Q: What does MGGAC give for substitutional Re on the Ti site in ilmenite-type NiTiO$_3$ (substituted fraction x = 1/8) (remark: not the ground state; doubtful: the run may have ended in a false, metastable or unconverged electronic or spin state)?
A: The total spin moment m$_s$ of the cell is 15.01 Bohr magnetons.

Task: estimate the r2SCAN result for Bi substituting for Hg (next to 1 S and 3 Se) in Cd4Hg2S5Se in P3m1 (1 in 6) (remark: doubtful: the moment doesn't fit the electron count, so bands are partly filled on this k-mesh).
Answer: total spin moment m$_s$ of the cell 0.806 Bohr magnetons and maximum local spin moment 0.047 Bohr magnetons

Q: What does mTASK give for a neutral Te-site vacancy in FePTe in P2$_1$/c (36-atom host supercell) (remark: doubtful)?
A: The total spin moment m$_s$ of the cell is 4 Bohr magnetons and the maximum local spin moment is 2.273 Bohr magnetons.

Task: estimate the LDA result for a neutral Li vacancy in LiGaO2 in I-42d (32-atom cell).
Answer: total spin moment m$_s$ of the cell 1 Bohr magnetons and maximum local spin moment 0.142 Bohr magnetons

Task: estimate the r²SCAN+rVV10 result for a neutral H interstitial in Ca2MnSbO6 in C2/m (40-atom cell) (remark: not the ground state).
Answer: total spin moment m$_s$ of the cell 17 Bohr magnetons and maximum local spin moment 3.713 Bohr magnetons

Q: What does LDA+SOC give for substitutional Ga on the Mg site in MgO (6.25% Ga substitution) (remark: doubtful: the moment doesn't fit the electron count, so bands are partly filled on this k-mesh)?
A: The total spin moment m$_s$ of the cell is 0.584 Bohr magnetons, the maximum local spin moment is 0.219 Bohr magnetons and the largest single-atom μ$_{orb}$ (magnitude) is 0.000 Bohr magnetons.

Q: What does HSE06 give for Te substituting for Si (site 2 of 3) in open-framework Si (Si24) in Cmcm (1 in 36) (remark: doubtful)?
A: The total spin moment m$_s$ of the cell is 0.000 Bohr magnetons.

Task: estimate the HSE12s result for substitutional Sc on the Mg site in MgFeBi$_2$O$_6$ in R3 (substituted fraction x = 1/4).
Answer: total spin moment m$_s$ of the cell 17 Bohr magnetons and maximum local spin moment 4.299 Bohr magnetons